DFT (r2SCAN) run on intermetallic Hf2Zn2Al (P4/mbm, No. 127) finished: real permittivity ε′ at 633 nm = -1.1, imaginary part of the dielectric function at 633 nm = 21